Simulation summary

According to HISS + one-dimensional multiphonon theory with HSE06 coupling, a magnesium–vacancy defect pair (MgIn–VIn) in c-indium sesquioxide (In sites: CN = 6 to O, d_avg = 2.18 Å, and CN = 6 to O, d_avg = 2.19 Å, M = 4 μB (q = +2), 3 μB (q = +1)) (remark: the same atoms are lower as another defect; from an extrapolated curve; other routes probably dominate; such values missed their lab check badly, and real capture can be far faster) has a direct multiphonon electron capture cross-section at 300 K, charge state +2 of 1.1e-18 cm². At the harmonic transition-state theory on r2SCAN+rVV10//rev-vdW-DF2 level, chlorine loss from adsorbed TiCl4 (TiCl4* → TiCl3* + Cl*) on the Si-terminated C54-TiSi2(111) slab carrying 8.8 preadsorbed CH3/nm² (supercell area of 1.36 nm²) (remark: the same calculation in rev-vdW-DF2 missed its lab check on clean surfaces' barriers; the surface itself rearranges; may include a further rebuilding of the surface; may be too fast, as any rise to the separated fragments isn't counted) shows a log10 of the reactive uptake coefficient at 300 °C, excluding site blocking by the layer of -11.2. At the HSE level, interstitial Ti in cubic La2O3 in Ia-3 (with the pure elements as reservoirs) (remark: a lower state may be missing; a hybrid suits this metal reservoir poorly; not checked against measurements) shows a formation energy at the VBM for charge state 0 of 2.74 eV. At the r²SCAN level, Cr at the Σ11 (113)[1-10] symmetric tilt grain boundary in fcc Ir (one solute atom per 0.86 nm²) (remark: this method missed its lab check) shows an energy change on moving the solute from a substitutional site in bulk Ir to the most stable segregation site of 0.00 eV.